DFT results

crystal; symmetry; case; theory; remark; log₁₀(N_vac/N_host) for a trapped P fraction of 0.5 at T = 100 °C; log₁₀(N_vac/N_host) for a trapped P fraction of 0.5 at T = 400 °C; log₁₀(N_vac/N_host) for a trapped P fraction of 0.5 at T = 800 °C
Ru2Al3; I4/mmm, #139; P at a vacancy trap on the Ru sublattice; RPBE on rescaled r2SCAN geometries; not checked against measurements; -52.6; -29.5; -18.8